Calculated properties

At the PBEsol level, a (110)-oriented slab of MnBiO4 (slab thickness of about 8 Å, indexed in the ordered cell, O atoms nearest the surface replaced with Se) shows a net magnetic moment μ of 0.6 Bohr magnetons per atom.